DFT-PBEsol run on WC-type niobium(III) nitride, -1% biaxial strain in the (11-20) plane finished: strain perpendicular to the (11-20) plane = 0.610 %